DFT results

Li₂CaSiO₄ (lithium calcium silicate) (space group I4̄2m), (100) slab, 5.0 Å film; PET-MAD-S 1.6+D3(BJ) (machine-learned potential); surface formation energy: 1.33 J/m^2
Ga2Al2GeO8 (space group C2/m), (001) surface, 15.2 Å film; PBEsol; surface formation energy: 1.53 J/m^2
SnSeTe (space group P3m1), (11-20) surface, 8.3 Å film; PET-OMAD-S (machine-learned potential); surface formation energy: 0.35 J/m^2
titanium iridium oxide (TiIrO₄) (space group I4̄m2), (100) slab, 5.8 Å film; PBE; surface formation energy: 0.82 J/m^2
TaPtAl₂ intermetallic (space group Pmc2₁), (010) slab, 17.0 Å film; r2SCAN (remark: doubtful: it includes the strain energy of another functional's geometry); surface formation energy: 2.39 J/m^2
B1 hafnium carbide, (110) slab, 8.1 Å film; PBE (remark: doubtful: it includes the strain energy of another functional's geometry); surface formation energy: 3.86 J/m^2 [lab value: HfC (phase not stated): mean surface energy 2.13 J/m² (1723 K, multiphase equilibrium)]
3C-gallium phosphide, (110) slab, 5.8 Å film; MS2 (remark: doubtful: it includes the strain energy of another functional's geometry); surface formation energy: 0.94 J/m^2 [lab value: surface energy 1.5 J/m² (single crystal, (110) face, indentation bend fracture)]
TiIn (space group P-6m2), (11-20) surface, 4.6 Å film; PET-OMat-S (machine-learned potential); surface formation energy: 0.94 J/m^2